DFT results

crystal, case, theory, remark, result
"Si-N bond breaking by H2O (aqueous, Si3N4 cluster model Si(NH2)2(OH)-NH2)", "3 further explicit waters, in pure water, associative path", PBE0-D3(BJ)/SMD//B3LYP-D4, this method missed its lab check; ωB97M-V's Si-N barriers are far below those from measured etch rates, "ΔG‡ at 25 °C (maximum rise in G from the reactants or any prior minimum) 49.2 kJ mol⁻¹; log10 k (Eyring, per bond, k in s⁻¹, 25 °C, pure water) 4.2"
scission of the Si-N bond of SiF3-NHSiH3 (a Si3N4 model cluster) by OH⁻ in aqueous solution, "3 further explicit waters, etchant at 1 mol/L, an alternative to the lowest path found, associative path", DLPNO-CCSD(T)/CBS//B3LYP-D4 plus ωB97M-V/SMD solvation, this method missed its lab check; ωB97M-V's Si-N barriers are far below those from measured etch rates, ΔG‡ at 25 °C (maximum rise in G from the reactants or any prior minimum) 67.9 kJ mol⁻¹
cleavage of the Si–Ge bond by aqueous OH⁻ in the Si(GeH3)3-GeH3 cluster model of SiGe, "3 further explicit waters, etchant at 1 mol/L, associative path", PBE0-D3(BJ)/SMD//B3LYP-D4, this method missed its lab check; ωB97M-V's barriers for Ge and SiGe are far above those from measured etch rates, ΔG‡ at 25 °C (maximum rise in G from the reactants or any prior minimum) 68.4 kJ mol⁻¹; log10 of the per-bond transition state theory rate in s⁻¹ at 25 °C in 1 M etchant 0.8
scission of the Si-N bond of Si(NH2)2F-NHSiH3 (a Si3N4 model cluster) by HF2⁻ in aqueous solution, "2 further explicit waters, etchant at 1 mol/L, an alternative to the lowest path found, associative path", PBE0-D3(BJ)/SMD//B3LYP-D4, this method missed its lab check; ωB97M-V's Si-N barriers are far below those from measured etch rates, ΔG‡ at 25 °C (maximum rise in G from the reactants or any prior minimum) 59.0 kJ mol⁻¹
aqueous cleavage of the Si-O bond of Si(OH)2-O in the ring Si(OH)2O(Si(OH)2O)2 (a cluster model of strained SiO2) by acid hydrolysis with H3O⁺, "3 further explicit waters, etchant at 1 mol/L, an alternative to the lowest path found, associative path", r2SCAN-D4/SMD//B3LYP-D4, "this method missed its lab check; probably too high, as the hydronium must stay beside the bond", ΔG‡ at 25 °C (maximum rise in G from the reactants or any prior minimum) 85.2 kJ mol⁻¹
cleavage of the Si–Si bond in the Si cluster model SiH2F-SiH3 by HF in water, "3 further explicit waters, etchant at 1 mol/L, associative path", ωB97M-V/C-PCM//B3LYP-D4, this method missed its lab check, ΔG‡ at 25 °C (maximum rise in G from the reactants or any prior minimum) 97.2 kJ mol⁻¹; log10 of the per-bond transition state theory rate in s⁻¹ at 25 °C in 1 M etchant -4.2
"the aqueous cleavage of the Zn-O bond of Zn(OH)(H2O)2-OIn(OH)2(H2O) (a cluster model of an oxide of In, Ga, Zn or Sn, such as IGZO or ITO) by H3PO4", "3 further explicit waters, etchant at 1 mol/L, an alternative to the lowest path found, a path on which the metal first binds the new group", ωB97M-V/SMD//B3LYP-D4, "this method missed its lab check; the metal has fewer neighbors than in many solids, so may react far more easily than its film; the metal may hold too few waters; ωB97M-V's barriers on metals are below measured ones; forms with a further bridge, which can be much lower, were left out", ΔG‡ at 25 °C (maximum rise in G from the reactants or any prior minimum) 34.0 kJ mol⁻¹
HF-induced splitting of SiH(GeH3)2-GeH3 (SiGe model cluster) at its Si–Ge bond under aqueous conditions, "3 further explicit waters, etchant at 1 mol/L, associative path", ωB97M-V/C-PCM//B3LYP-D4, this method missed its lab check; ωB97M-V's barriers for Ge and SiGe are far above those from measured etch rates, ΔG‡ at 25 °C (maximum rise in G from the reactants or any prior minimum) 124.8 kJ mol⁻¹; log10 of the per-bond transition state theory rate in s⁻¹ at 25 °C in 1 M etchant -9.1
"the aqueous cleavage of the Si-N bond of SiH-NH at a corner of the cage Si4(NH)6, whose other corners bear H (a cluster model of silicon nitride) by acid hydrolysis with H3O⁺", "3 further explicit waters, etchant at 1 mol/L, associative path", r2SCAN-D4/SMD//B3LYP-D4, "this method missed its lab check; rough, as its top isn't a saddle; ωB97M-V's Si-N barriers are far below those from measured etch rates", ΔG‡ at 25 °C (maximum rise in G from the reactants or any prior minimum) 11.1 kJ mol⁻¹; log10 of the per-bond transition state theory rate in s⁻¹ at 25 °C in 1 M etchant 10.8
HF-mediated Si–N bond cleavage in the Si(NHSiH3)(NH2)2-NHSiH3 cluster model of SiN_x in water, "3 further explicit waters, etchant at 1 mol/L, an alternative to the lowest path found, associative path", ωB97M-V/C-PCM//B3LYP-D4, this method missed its lab check; ωB97M-V's Si-N barriers are far below those from measured etch rates, ΔG‡ at 25 °C (maximum rise in G from the reactants or any prior minimum) 70.4 kJ mol⁻¹
"the aqueous cleavage of the Zn-O bond of Zn(OH)(H2O)2-OGa(OH)2(H2O) (a cluster model of an oxide of In, Ga, Zn or Sn, such as IGZO or ITO) by H3PO4", "3 further explicit waters, etchant at 1 mol/L, a path on which the metal first binds the new group", PBE0-D3(BJ)/SMD//B3LYP-D4, "this method missed its lab check; the metal has fewer neighbors than in many solids, so may react far more easily than its film; the metal may hold too few waters; ωB97M-V's barriers on metals are below measured ones; forms with a further bridge, which can be much lower, were left out", ΔG‡ at 25 °C (maximum rise in G from the reactants or any prior minimum) 11.9 kJ mol⁻¹; log10 of the per-bond transition state theory rate in s⁻¹ at 25 °C in 1 M etchant 10.7
the aqueous cleavage of the Si-N bond of Si(NH2)3-NHSiH3 (a cluster model of silicon nitride) by water (helped by ethylenediamine), "3 further explicit waters, etchant at 1 mol/L, an alternative to the lowest path found, associative path", ωB97M-V/C-PCM//B3LYP-D4, this method missed its lab check; ωB97M-V's Si-N barriers are far below those from measured etch rates, ΔG‡ at 25 °C (maximum rise in G from the reactants or any prior minimum) 79.6 kJ mol⁻¹
the aqueous oxidation of the Ge-Ge bond of Ge(OH)3-GeH3 (a cluster model of germanium) by H2O2, "3 further explicit waters, etchant at 1 mol/L, multistep oxidation", LC-ωPBE-D3(BJ)/SMD//B3LYP-D4, this method missed its lab check; ωB97M-V's barriers for Ge and SiGe are far above those from measured etch rates, ΔG‡ at 25 °C (maximum rise in G from the reactants or any prior minimum) 147.6 kJ mol⁻¹; log10 of the per-bond transition state theory rate in s⁻¹ at 25 °C in 1 M etchant -13.1
the aqueous cleavage of the Si-O bond of SiF2-O in the ring SiF2O(SiH2O)3 (a cluster model of SiO2) by acid hydrolysis with H3O⁺, "3 further explicit waters, etchant at 1 mol/L, associative path", ωB97M-V/C-PCM//B3LYP-D4, "this method missed its lab check; probably too high, as the hydronium must stay beside the bond", ΔG‡ at 25 °C (maximum rise in G from the reactants or any prior minimum) 105.5 kJ mol⁻¹; log10 of the per-bond transition state theory rate in s⁻¹ at 25 °C in 1 M etchant -5.7
the aqueous cleavage of the Si-O bond of Si(OH)3-OSiH3 (a cluster model of SiO2) by water (helped by NH4⁺), "3 further explicit waters, etchant at 1 mol/L, associative path", PBE0-D3(BJ)/SMD//B3LYP-D4, this method missed its lab check, ΔG‡ at 25 °C (maximum rise in G from the reactants or any prior minimum) 81.7 kJ mol⁻¹; log10 of the per-bond transition state theory rate in s⁻¹ at 25 °C in 1 M etchant -1.5
aqueous oxidation of the Si-H bond of Si-H on the dimer of a nine-atom cage cut from Si(100) and capped with H (a cluster model of silicon) by H2O2, "3 further explicit waters, etchant at 1 mol/L, multistep oxidation", PBE0-D3(BJ)/SMD//B3LYP-D4, this method missed its lab check, ΔG‡ at 25 °C (maximum rise in G from the reactants or any prior minimum) 126.0 kJ mol⁻¹; log10 of the per-bond transition state theory rate in s⁻¹ at 25 °C in 1 M etchant -9.3